Relaxed structures from a DFT study of C on As's site next to a vacancy of As in AlAs (F-43m)

They can include metastable forms, forms that only their symmetry keeps from distorting, and reference structures, such as a clean host or a free molecule. Many lattices were held, and may come from another functional. Learned potentials proposed many of the starting structures, and made any amorphous part.

A supercell with the defect (32 Al, 30 As and 1 C atoms), relaxed in r2SCAN:
63
Lattice="0 0 11.3573 0 11.3574 0 -11.3574 0 0" pbc="T T T"
Al -8.454 2.997 0.075
Al -5.835 5.615 0.073
Al -5.419 0.221 0.275
Al -3.06 2.58 0.276
C -4.194 1.355 1.443
As -9.888 1.474 1.429
As -1.47 4.182 1.399
As -4.314 7.049 1.428
As -9.957 7.117 1.382
As -7.021 9.989 1.398
As -1.454 9.973 1.407
Al -3.001 0.162 2.598
Al -8.457 5.617 2.638
Al -2.829 5.641 2.814
Al -0.022 8.54 2.835
Al -8.48 11.348 2.813
Al -5.154 2.315 2.853
Al -0.01 2.837 2.851
Al -5.676 8.529 2.85
As -7.024 1.423 4.191
As -1.466 1.388 4.198
As -4.263 4.184 4.192
As -9.877 4.263 4.191
As -7.102 7.038 4.191
As -1.43 7.086 4.24
As -9.925 9.949 4.24
As -4.227 9.985 4.198
Al -8.469 2.855 5.645
Al -5.694 5.63 5.645
Al -11.342 5.673 5.649
Al -8.512 8.503 5.649
Al -0.008 0.006 5.656
Al -2.818 2.81 5.681
Al -2.845 8.527 5.656
Al -5.649 11.336 5.68
As -9.913 1.434 7.093
As -4.257 1.417 7.123
As -7.084 4.245 7.117
As -1.423 4.252 7.109
As -9.943 7.104 7.078
As -4.273 7.074 7.093
As -7.091 9.941 7.109
As -1.424 9.944 7.089
Al -8.528 5.688 8.502
Al -0.006 8.524 8.512
Al -8.473 0.049 8.577
Al -5.672 2.832 8.573
Al -0.017 2.824 8.556
Al -2.887 5.634 8.577
Al -5.664 8.535 8.556
Al -2.829 11.347 8.551
As -9.935 4.28 9.946
As -7.119 7.095 9.947
As -1.447 7.097 9.928
As -9.936 9.965 9.928
As -1.484 1.446 10.007
As -4.286 10.003 10.008
As -7.02 1.46 10.096
As -4.299 4.181 10.095
Al -11.35 0.032 11.347
Al -2.871 8.511 11.347
Al -0.051 5.659 11.351
Al -8.498 8.569 11.351

A supercell with the defect (32 Al, 30 As and 1 C atoms), relaxed in HSE06:
63
Lattice="0 0 11.3573 0 11.3574 0 -11.3574 0 0" pbc="T T T"
Al -8.452 3.004 0.076
Al -5.842 5.613 0.075
Al -5.417 0.225 0.278
Al -3.064 2.578 0.278
C -4.194 1.355 1.446
As -9.885 1.479 1.428
As -1.472 4.181 1.398
As -4.317 7.046 1.428
As -9.956 7.117 1.381
As -7.019 9.99 1.397
As -1.453 9.971 1.404
Al -2.999 0.159 2.593
Al -8.452 5.612 2.628
Al -2.829 5.641 2.813
Al -0.021 8.54 2.835
Al -8.48 11.348 2.813
Al -5.147 2.308 2.86
Al -0.011 2.838 2.851
Al -5.677 8.529 2.851
As -7.024 1.42 4.195
As -1.468 1.387 4.196
As -4.259 4.185 4.195
As -9.874 4.264 4.187
As -7.104 7.034 4.186
As -1.431 7.086 4.24
As -9.925 9.949 4.24
As -4.226 9.986 4.196
Al -8.47 2.856 5.645
Al -5.695 5.63 5.645
Al -11.34 5.672 5.647
Al -8.511 8.501 5.647
Al -0.008 0.007 5.656
Al -2.816 2.809 5.682
Al -2.845 8.527 5.657
Al -5.648 11.334 5.681
As -9.914 1.435 7.093
As -4.256 1.418 7.123
As -7.084 4.245 7.117
As -1.422 4.252 7.109
As -9.944 7.105 7.077
As -4.274 7.074 7.093
As -7.091 9.94 7.109
As -1.425 9.944 7.089
Al -8.529 5.689 8.502
Al -0.006 8.524 8.512
Al -8.471 0.05 8.578
Al -5.672 2.833 8.574
Al -0.017 2.825 8.556
Al -2.89 5.632 8.578
Al -5.664 8.535 8.557
Al -2.828 11.347 8.553
As -9.935 4.281 9.947
As -7.12 7.095 9.947
As -1.448 7.097 9.926
As -9.936 9.966 9.927
As -1.486 1.448 10.009
As -4.287 10.005 10.009
As -7.02 1.463 10.099
As -4.302 4.181 10.099
Al -11.348 0.034 11.347
Al -2.873 8.509 11.347
Al -0.052 5.66 11.351
Al -8.499 8.57 11.351

A supercell with the defect (32 Al, 30 As and 1 C atoms), relaxed in PBEsol:
63
Lattice="0 0 11.3573 0 11.3574 0 -11.3574 0 0" pbc="T T T"
Al -8.431 3.026 0.099
Al -5.865 5.591 0.098
Al -5.414 0.225 0.282
Al -3.064 2.575 0.282
C -4.191 1.353 1.445
As -9.882 1.484 1.425
As -1.473 4.178 1.393
As -4.322 7.042 1.424
As -9.953 7.114 1.383
As -7.016 9.991 1.393
As -1.452 9.971 1.404
Al -3 0.161 2.59
Al -8.429 5.59 2.594
Al -2.83 5.641 2.81
Al -0.02 8.537 2.837
Al -8.48 11.348 2.81
Al -5.146 2.307 2.863
Al -0.011 2.839 2.852
Al -5.677 8.528 2.852
As -7.028 1.426 4.193
As -1.472 1.384 4.193
As -4.265 4.188 4.194
As -9.866 4.272 4.176
As -7.111 7.027 4.176
As -1.433 7.085 4.24
As -9.925 9.95 4.239
As -4.224 9.99 4.193
Al -8.471 2.861 5.644
Al -5.7 5.632 5.644
Al -11.338 5.672 5.643
Al -8.511 8.499 5.643
Al -0.009 0.01 5.655
Al -2.818 2.809 5.68
Al -2.849 8.528 5.656
Al -5.648 11.337 5.679
As -9.911 1.435 7.093
As -4.258 1.419 7.125
As -7.085 4.246 7.123
As -1.419 4.251 7.109
As -9.946 7.107 7.075
As -4.275 7.072 7.093
As -7.09 9.938 7.109
As -1.427 9.946 7.087
Al -8.531 5.692 8.504
Al -0.008 8.527 8.51
Al -8.468 0.054 8.581
Al -5.672 2.833 8.58
Al -0.013 2.823 8.559
Al -2.893 5.629 8.581
Al -5.662 8.531 8.56
Al -2.829 11.348 8.553
As -1.448 7.097 9.924
As -9.935 9.967 9.925
As -1.489 1.453 10.01
As -9.928 4.276 9.953
As -7.116 7.089 9.953
As -4.292 10.008 10.01
As -7.019 1.463 10.112
As -4.302 4.18 10.112
Al -11.346 0.037 11.345
Al -0.051 5.66 11.35
Al -2.876 8.508 11.345
Al -8.498 8.569 11.351

A supercell with the defect (32 Al, 30 As and 1 C atoms), relaxed in RPBE:
63
Lattice="0 0 11.3573 0 11.3574 0 -11.3574 0 0" pbc="T T T"
Al -8.406 3.064 0.128
Al -5.902 5.567 0.127
Al -5.418 0.226 0.281
Al -3.065 2.579 0.281
C -4.193 1.354 1.442
As -9.873 1.496 1.423
As -1.471 4.179 1.393
As -4.335 7.034 1.423
As -9.943 7.104 1.382
As -7.018 9.989 1.393
As -1.449 9.968 1.405
Al -3.001 0.161 2.591
Al -8.4 5.559 2.554
Al -2.832 5.642 2.807
Al -0.013 8.532 2.835
Al -8.481 11.351 2.807
Al -5.15 2.311 2.856
Al -0.008 2.84 2.854
Al -5.679 8.526 2.854
As -7.032 1.436 4.187
As -1.471 1.384 4.194
As -4.273 4.193 4.188
As -9.855 4.275 4.166
As -7.114 7.015 4.165
As -1.432 7.084 4.238
As -9.922 9.951 4.239
As -4.224 9.989 4.194
Al -8.472 2.865 5.644
Al -5.704 5.632 5.643
Al -11.333 5.67 5.638
Al -8.508 8.494 5.638
Al -0.008 0.009 5.656
Al -2.822 2.813 5.677
Al -2.848 8.526 5.655
Al -5.652 11.341 5.676
As -9.91 1.436 7.091
As -4.26 1.421 7.126
As -7.084 4.245 7.125
As -1.418 4.252 7.11
As -9.946 7.107 7.074
As -4.275 7.071 7.091
As -7.091 9.937 7.111
As -1.427 9.945 7.088
Al -8.532 5.692 8.505
Al -0.008 8.527 8.511
Al -8.467 0.059 8.584
Al -5.673 2.833 8.587
Al -0.009 2.822 8.561
Al -2.898 5.628 8.584
Al -5.661 8.527 8.561
Al -2.83 11.348 8.553
As -1.45 7.097 9.925
As -9.936 9.968 9.925
As -1.49 1.455 10.01
As -9.921 4.274 9.959
As -7.114 7.081 9.959
As -4.295 10.008 10.011
As -7.024 1.473 10.124
As -4.312 4.185 10.124
Al -11.343 0.043 11.346
Al -0.049 5.66 11.349
Al -2.882 8.505 11.347
Al -8.499 8.567 11.349
